Simulation summary

Crystal & Symmetry & Case & Theory & Remark & Result \\
\hline
hexagonal La2O3 & P-3m1 & Zr on La's site next to interstitial O, charge +2, spin 1/2, about C1 symmetry, nucleus: La with 8 O at 2.30 to 2.88 Å, 2.88 Å from the atom with the most spin & DD-PBE0 on HSE06 geometries & - & integrated spin magnetization in the atom's Voronoi volume -0.004 electrons \\
β-gallium(III) oxide & C2/m & S dopant on an O site, charge +1, spin 1/2, on the O site with 3 Ga at a mean 1.91 Å, about C1 symmetry, nucleus: Ga with 5 O at 1.92 to 2.12 Å and 1 S at 2.32 Å, 2.32 Å from the atom with the most spin & HSE & this charge is never the stable one & integrated spin magnetization in the atom's Voronoi volume -0.001 electrons; s-orbital spin population in the atom's PAW sphere -0.002 electrons; PAW-sphere p spin population of the atom -0.003 electrons \\
sapphire (aluminum oxide) & - & C dopant on an Al site adjacent to a Zn dopant on an Al site, charge +2, spin 1, about C1 symmetry, nucleus: Zn with 5 O at 1.92 to 2.12 Å, part of the defect, 1.96 Å from the atom with the most spin & HSE & - & integrated spin magnetization in the atom's Voronoi volume 0.019 electrons; s-orbital spin population in the atom's PAW sphere -0.004 electrons; PAW-sphere p spin population of the atom -0.004 electrons; d-projected spin magnetization within the atom's PAW sphere 0.026 electrons \\
4H-silicon carbide & - & Mo in an interstitial position, 4H polytype, charge +2, spin 1, about Cs symmetry, nucleus: Si with 4 C at 1.76 to 2.04 Å and 1 Mo at 2.24 Å, 2.24 Å from the atom with the most spin, mean of 2 alike & HSE & the ground state is unsure & integrated spin magnetization in the atom's Voronoi volume 0.045 electrons; s-orbital spin population in the atom's PAW sphere -0.003 electrons; PAW-sphere p spin population of the atom 0.002 electrons; d-projected spin magnetization within the atom's PAW sphere 0.020 electrons \\